{"compound": "Sr3Si2As4", "space_group": "C2/c", "method": "SevenNet-l3i5 (machine-learned potential)", "softest optical mode frequency at q = 0 (negative if unstable) [cm^-1]": 48.34}
{"compound": "CoNiSi4", "space_group": "P4/mmm", "system": "+2% uniaxial strain along [001], other dimensions held", "method": "PET-OMat-S (machine-learned potential)", "softest optical mode frequency at q = 0 (negative if unstable) [cm^-1]": 160.8}
{"compound": "InTe", "space_group": "Fm-3m", "system": "-2% uniaxial strain along [001]", "method": "PBE", "softest optical mode frequency at q = 0 (negative if unstable) [cm^-1]": 70.37}
{"compound": "TaHf2Si3C6", "space_group": "P3m1", "method": "PET-MAD-S 1.6 (machine-learned potential)", "softest optical mode frequency at q = 0 (negative if unstable) [cm^-1]": 42.17}
{"compound": "SrTiO3", "space_group": "R3m", "method": "MACE-MPA-0 (machine-learned potential)", "softest optical mode frequency at q = 0 (negative if unstable) [cm^-1]": 105.2}
{"compound": "AlZn", "space_group": "P4/mmm", "method": "PET-MAD-S 1.6 (machine-learned potential)", "softest optical mode frequency at q = 0 (negative if unstable) [cm^-1]": 174.9}
{"compound": "NaH6SeO6F", "space_group": "R3", "method": "SevenNet-0 (machine-learned potential)", "softest optical mode frequency at q = 0 (negative if unstable) [cm^-1]": 127.3}
{"compound": "GeBi2Se2Te2", "space_group": "I-4m2", "method": "SevenNet-l3i5 (machine-learned potential)", "softest optical mode frequency at q = 0 (negative if unstable) [cm^-1]": -102.4}
{"compound": "ordered Si0.5Ge0.5", "space_group": "P3m1", "system": "+1.5% biaxial strain in the (0001) plane, other dimensions held", "method": "GFN1-xTB (tight binding)", "softest optical mode frequency at q = 0 (negative if unstable) [cm^-1]": 59.81}
{"compound": "TaWC2", "space_group": "P4/mmm", "method": "PBE", "softest optical mode frequency at q = 0 (negative if unstable) [cm^-1]": 112.4}
{"compound": "HfSnO4", "space_group": "Cmmm", "system": "-1.5% uniaxial strain along [010], other dimensions held", "method": "PET-MAD-S 1.6 (machine-learned potential)", "softest optical mode frequency at q = 0 (negative if unstable) [cm^-1]": 106.5}
{"compound": "ordered W0.25Mo0.75S2", "space_group": "P-6m2", "method": "PET-OMat-S+D3(BJ) (machine-learned potential)", "softest optical mode frequency at q = 0 (negative if unstable) [cm^-1]": 17.74}
{"compound": "AgInBi2", "space_group": "P-6m2", "method": "MACE-MPA-0 (machine-learned potential)", "softest optical mode frequency at q = 0 (negative if unstable) [cm^-1]": 33.26}
{"compound": "ZrSSe", "space_group": "C2/m", "system": "+1.5% uniaxial strain along [010]", "method": "optB88-vdW", "softest optical mode frequency at q = 0 (negative if unstable) [cm^-1]": 59.47}
{"compound": "B1 ScN", "system": "+2.25% shear strain between [110] and [001]", "method": "r²SCAN", "softest optical mode frequency at q = 0 (negative if unstable) [cm^-1]": 301.2}
{"compound": "K2PtC2", "space_group": "P-3m1", "method": "optB88-vdW", "softest optical mode frequency at q = 0 (negative if unstable) [cm^-1]": 57.72}
{"compound": "Li2Be2CTe", "space_group": "P4mm", "method": "PBE", "softest optical mode frequency at q = 0 (negative if unstable) [cm^-1]": 70.95}
{"compound": "HfSiC2", "space_group": "R3m", "system": "+0.75% biaxial strain in the (0001) plane", "method": "PBE", "softest optical mode frequency at q = 0 (negative if unstable) [cm^-1]": 134.6, "relative permittivity εr (electronic contribution, averaged over directions)": 11.70, "orientationally averaged refractive index in the long-wavelength limit": 3.421}
{"compound": "TiSi", "space_group": "Cmmm", "system": "-1.2% uniaxial strain along [001]", "method": "PBE", "softest optical mode frequency at q = 0 (negative if unstable) [cm^-1]": 130.7}
{"compound": "RuCoAl2", "space_group": "P4/mmm", "method": "LDA", "softest optical mode frequency at q = 0 (negative if unstable) [cm^-1]": 185.5}
{"compound": "LiCaF3", "space_group": "Pm-3m", "method": "PBE", "softest optical mode frequency at q = 0 (negative if unstable) [cm^-1]": -97.08, "relative permittivity εr (electronic contribution, averaged over directions)": 2.428, "orientationally averaged refractive index in the long-wavelength limit": 1.558, "ne − no": 0.000}
{"compound": "Te2MoO9", "space_group": "P-3m1", "method": "PET-OMat-S (machine-learned potential)", "softest optical mode frequency at q = 0 (negative if unstable) [cm^-1]": -139.2}
{"compound": "TlAlP2", "space_group": "R3m", "method": "MACE-MPA-0 (machine-learned potential)", "softest optical mode frequency at q = 0 (negative if unstable) [cm^-1]": 64.31}
{"compound": "sphalerite-type CdSe", "system": "-1% biaxial strain in the (001) plane", "method": "bond-order (force field)", "softest optical mode frequency at q = 0 (negative if unstable) [cm^-1]": 228.6}